Simulation summary

[DFT (r2SCAN)] InGaZnO4 with an amorphous structure, Zn atom (bonded to 4 O; 2.99 Å from the defect) at an O vacancy holding one H (charge +1; as H on metal; the missing O was bonded to 2 In, 1 Ga and 1 Zn; nearest metals Ga at 1.7 Å, In at 2.4 Å, Zn at 2.6 Å, In at 2.8 Å and Zn at 3.2 Å) (remark: such values missed their lab check; a learned potential made the glass): electric quadrupole interaction constant C_Q(⁶⁷Zn) = 17.6 MHz, asymmetry parameter of the nuclear quadrupole interaction = 0.63
[HSE06 on r2SCAN geometries] amorphous In-Ga-Zn oxide (In:Ga:Zn = 1:1:4), Zn atom (bonded to 4 O; 3.35 Å from the defect) at an O vacancy holding one H (charge +1; as H on metal; the missing O was bonded to 1 In, 1 Ga and 1 Zn; nearest metals In at 1.8 Å, Zn at 2.5 Å, Ga at 2.6 Å, In at 3.2 Å and Zn at 3.4 Å) (remark: such values missed their lab check; a learned potential made the glass; the sign means little, as η is near 1): electric quadrupole interaction constant C_Q(⁶⁷Zn) = -17.0 MHz